| Crystal | Space group | Case | Functional | Net magnetic moment [μB/atom] |
|---|---|---|---|---|
| Hf2Nb2CrN5 | I4/mmm | -2.4% biaxial strain in the (001) plane | LDA | 0.22 |